Calculations on the activated complex through which Si(CH3)(OCH3)3 and Al(CH3)3 exchange ligands in the gas phase to form Si(CH3)2(OCH3)2 and Al(CH3O)(CH3)2 (along the singlet reaction coordinate) with ωB97X-D3(BJ) yield a d(Si–O) of the breaking bond of 1.83 Å, a MBO(Si–O) for the breaking bond of 0.66, a d(Al–C) of the breaking bond of 2.11 Å, a MBO(Al–C) for the breaking bond of 0.58, a Si-C distance (forming bond) of 2.19 Å and a MBO(Si···C) for the bond being formed of 0.61.
Calculations on SiClF on the Mo/Si-terminated (110) surface of tetragonal MoSi2 with rev-vdW-DF2 yield a shortest bond from adsorbate Si to surface Si of 2.28 Å, a shortest Si–Mo bond length between adsorbate and surface of 2.94 Å and a shortest Cl–Mo bond length between adsorbate and surface of 2.63 Å.
With binary-encounter-Bethe (BEB) theory on G0W0 levels//ωB97X-D3(BJ), we obtain for gaseous Ir(acac)2 (name: bis(acetylacetonato)iridium) (remark: not checked against measurements) a total electron impact ionisation cross-section at 50 eV of 38.3 Å², a total electron impact ionisation cross-section at 70 eV of 40.7 Å², a total electron impact ionisation cross-section at 100 eV of 39.9 Å², a total electron impact ionisation cross-section at 200 eV of 32.2 Å², a total electron impact ionisation cross-section at 500 eV of 19.2 Å² and a total electron impact ionisation cross-section at 1000 eV of 11.7 Å².
Calculations on Se substituting for Si at an intrinsic stacking fault (ISF) on (111) in SiC (carborundum) (F-43m, no. 216) (charge q = 0, vs. the same site in the bulk crystal) with PBEsol on rescaled r2SCAN geometries (VASP) (remark: not checked against measurements; the charge may not stay on the guest; a lower structure may be missing) yield a site energy at 0.3 Å from the fault center toward the cation face (hexagonal stacking) of 0.266 eV and a site energy at 2.2 Å from the fault center toward the anion face (hexagonal stacking) of 0.551 eV.
Calculations on the reaction O-Hf(C5H5)2Me* + H2O → O-Hf(C5H5)2(OH)* + CH4 (co-reactant's ligand exchange; following O-H* + HfCp2Me2 → O-Hf(C5H5)2Me* + CH4; the grafted Hf is bonded to one O of the surface) on silanol-terminated SiO2(101) in the α-cristobalite structure, αOH = 4.9 OH/nm² (single silanols only) (slab model with a 1.63 nm² lateral cell) with r2SCAN+rVV10 (remark: this method missed its lab check on barriers; the saddle may be that of another motion) yield an Ea from the adsorbed state of 1.04 eV, a TS energy vs. separated reactants of 0.35 eV and an Eb,rev referenced to the adsorbed products of 2.35 eV.
Calculations on the reaction NH2(surface) + HBr(g) → Br(surface) + NH3(g) on NH2/H-terminated AlN(10-10) (NH2 on every top Al, H on every top N) with 2.2 NH2 nm⁻² exchanged for Br (periodic surface cell, 0.93 nm² in area) with RPA@PBEsol//r2SCAN+rVV10 (remark: not checked against measurements) yield a cumulative average reaction energy up to this coverage, starting from zero of -0.92 eV.
With r2SCAN+rVV10, we obtain for the reaction S-S + HBr → S-Br + H-S of one molecule with one S-S bond in GeS2 (amorphous) (at one 2.06 Å bond picked as typical, with the attacked S bonded to 1 S and 1 Ge, and the leaving S to 1 S and 1 Ge at an angle of 102° to the bond, with the molecule beside it, before it reacts) (remark: a learned potential made the glass) a r(S_attacked···S_leaving) of 2.06 Å, an interatomic distance from the attacked S center to the Br of the reacting molecule of 5.92 Å, a d(Br_molecule–H_transferred) of 1.43 Å and a distance d(S–H) between the leaving and transferred atoms of 5.75 Å.
With r2SCAN-D4//ωB97X-D3(BJ), we obtain for the gas-phase dissociation Mg(tBu)2 → Mg(tBu) + tBu (remark: not checked against measurements) an energy required to break the bond at T = 0 K of 1.57 eV.